First-principles data

We ran SCAN on LaScAl2O6 [P-3m1, trigonal] (remark: doubtful: it includes the strain energy of another functional's geometry) and found that its E_form is -3.46 eV atom⁻¹.